DFT results

We ran PBEsol on Cd2PI (P3m1) and found that its cell parameter a is 4.349 Å, its c is 7.562 Å, its ρ is 5.131 g/cm³, its mean nearest-neighbour distance is 2.593 Å, its shortest I–X distance (X in the first shell) is 2.973 Å and its d<sub>max</sub> from I to its first coordination shell is 2.973 Å. We ran PBE on K2AgAlCl6 (Fm-3m) and found that its cell parameter a is 10.15 Å, its ρ is 2.706 g/cm³, its mean nearest-neighbour distance is 2.636 Å, its shortest Ag–X distance (X in the first shell) is 2.723 Å and its d<sub>max</sub> from Ag to its first coordination shell is 2.723 Å. When BaLa<sub>2</sub>Ni<sub>2</sub>O<sub>7</sub> (I4/mmm) is calculated with PBE+U, the cell parameter a is 3.934 Å and the c is 20.50 Å. We ran PBE on YSi<sub>2</sub>NbO<sub>8</sub> (I-4) and found that its cell parameter a is 4.770 Å, its c is 10.77 Å, its ρ is 4.959 g/cm³, its mean nearest-neighbour distance is 1.754 Å, its shortest O–X distance (X in the first shell) is 1.670 Å and its d<sub>max</sub> from O to its first coordination shell is 1.682 Å. We ran PBE on ordered CdS<sub>0.5</sub>Se<sub>0.5</sub> (P3m1) (-1.5% uniaxial strain along [0001]) and found that its cell parameter a is 4.311 Å, its c is 6.902 Å, its ρ is 5.021 g/cm³, its mean nearest-neighbour distance is 2.594 Å, its shortest Se–X distance (X in the first shell) is 2.654 Å and its d<sub>max</sub> from Se to its first coordination shell is 2.679 Å. We ran PBEsol on PtNiTe<sub>2</sub> (R3m) (-1.6% biaxial strain in the (0001) plane) and found that its cell parameter a is 3.807 Å, its c is 19.57 Å, its ρ is 10.32 g/cm³, its mean nearest-neighbour distance is 2.514 Å, its shortest Pt–X distance (X in the first shell) is 2.563 Å and its d<sub>max</sub> from Pt to its first coordination shell is 2.590 Å. When W<sub>2</sub>MoGe<sub>3</sub>Si<sub>3</sub> (Cm) (-0.75% uniaxial strain along [001]) is calculated with PBEsol, the cell parameter a is 7.994 Å, the b-axis length is 4.606 Å, the c is 7.923 Å, the ρ is 10.05 g/cm³, the mean nearest-neighbour distance is 2.604 Å and the shortest W–X distance (X in the first shell) is 2.580 Å. When LaLuF<sub>6</sub> (P2/m) is calculated with PBE, the cell parameter a is 4.485 Å, the b-axis length is 4.050 Å, the c is 7.009 Å, the ρ is 5.581 g/cm³, the mean nearest-neighbour distance is 2.271 Å and the β angle of the conventional unit cell is 90.52 deg.